First-principles data

Calculations on RbSrCrCl6 (space group #163) with r2SCAN+U+rVV10 yield a hole mass (in the ab plane) of 14 m_e and a hole mass (along c) of 6.7 m_e.
With r2SCAN+U, we obtain for Zn2Mn2Nb2O9 (space group #165) a hole mass (in the ab plane) of 3.8 m_e and a hole mass (along c) of 3.9 m_e.